First-principles data

crystal, space group, functional, result
AgCuAl, P3m1, SevenNet-0 (machine-learned potential), Voigt–Reuss–Hill shear modulus 20.56 GPa; E_VRH 57.96 GPa; elastic stiffness coefficient c11 122.5 GPa; elastic stiffness coefficient c12 93.65 GPa; elastic stiffness coefficient c13 88.45 GPa; elastic stiffness coefficient c33 185.2 GPa
B1 barium telluride, -, GGA-PBEsol, Voigt–Reuss–Hill shear modulus 17.79 GPa; E_VRH 45.06 GPa; elastic stiffness coefficient c11 78.53 GPa; elastic stiffness coefficient c12 8.98 GPa; elastic stiffness coefficient c44 10.96 GPa; highest Gamma-point phonon wavenumber of the calculated cell 103.1 cm-1